Calculated properties

CaMgGa₃ (No. 119), (100)-oriented surface, d_slab = 4.2 Å by MACE-MPA-0 (machine-learned potential) => E_surf 0.7 J m⁻²
PtNiGe₂ (No. 11), (010)-oriented surface, d_slab = 7.2 Å by DFT (r2SCAN) => mean nearest-neighbour (NN) spacing 2.363 Å, distance between the top and bottom atomic planes of the slab 5.520 Å, minimum nearest-neighbour distance 2.302 Å
Rb₃CrH₆ (No. 225), neutral point defect V_Rb (12-fold site), periodic cell with 40 atoms by hybrid DFT (HSE06) => calculated largest Eg near the Fermi energy 1.187 eV, calculated E_LUMO − E_HOMO 0.767 eV, total magnetic moment per cell 11 Bohr magnetons, highest spin magnetic moment among all atomic sites 2.782 Bohr magnetons
LaY₂In₃ (No. 123) by vdW-DF-C09 => D(E) averaged from about 0.4 eV below to about 0.4 eV above EF 0.646 states/eV per atom